SnHfO3 (P21/m) by r²SCAN -> lowest Γ-point phonon frequency excluding acoustic modes (imaginary reported as negative) 76.94 cm⁻¹, average lattice thermal conductivity at 300 K 6.678 W/m-K, κl,avg (300 K, no isotope scattering) 6.734 W/m-K
monoclinic Mg2Cd3SeS4 (Cm, #8) by r²SCAN -> lowest Γ-point phonon frequency excluding acoustic modes (imaginary reported as negative) 48.64 cm⁻¹, mean high-frequency relative permittivity 4.813, n_avg (long-wavelength limit, mean over directions) 2.194
IrN2 (P21/c), -2.4% biaxial strain in the (010) plane by HSE06 -> lowest Γ-point phonon frequency excluding acoustic modes (imaginary reported as negative) 190.4 cm⁻¹
Bi2Te2Se (P21/m) by r²SCAN -> lowest Γ-point phonon frequency excluding acoustic modes (imaginary reported as negative) 20.37 cm⁻¹, average lattice thermal conductivity at 300 K 0.440 W/m-K, κl,avg (300 K, no isotope scattering) 0.441 W/m-K [experiment: Bi2Te2Se (R-3m): thermal conductivity = 0.013 W/(cm K) (300 K, lattice part, n-type)]
TaNbMn2 (P4/mmm) by r²SCAN -> lowest Γ-point phonon frequency excluding acoustic modes (imaginary reported as negative) 115.8 cm⁻¹
orthorhombic TaNb3Mo4 (Pmmm, #47), under uniaxial strain of +0.8% in the [010] direction by PBEsol -> lowest Γ-point phonon frequency excluding acoustic modes (imaginary reported as negative) 95.11 cm⁻¹
MoCo2 (Immm) by PET-OMat-S (machine-learned potential) -> lowest Γ-point phonon frequency excluding acoustic modes (imaginary reported as negative) 135.8 cm⁻¹
chalcopyrite zinc germanium arsenide, biaxial ε∥ = +2.4%, (110) plane by PBEsol -> lowest Γ-point phonon frequency excluding acoustic modes (imaginary reported as negative) 69.91 cm⁻¹
rhombohedral BaCa2SeO6 (R-3, #148), biaxial ε∥ = +2%, (0001) plane by optB88-vdW -> lowest Γ-point phonon frequency excluding acoustic modes (imaginary reported as negative) 85.23 cm⁻¹
tetragonal Ta2Se (P4/nmm, #129), under uniaxial strain of +1.6% in the [100] direction by HSE06+D3(BJ) -> lowest Γ-point phonon frequency excluding acoustic modes (imaginary reported as negative) 56.03 cm⁻¹
tetragonal Na2GeN2 (I4/mmm, #139) by SOGGA -> lowest Γ-point phonon frequency excluding acoustic modes (imaginary reported as negative) 99.92 cm⁻¹
I2Br (C2) by HSE06+D3 (remark: doubtful: it relaxed to a cell whose proportions differ from the given one's by over 8%) -> lowest Γ-point phonon frequency excluding acoustic modes (imaginary reported as negative) 19.46 cm⁻¹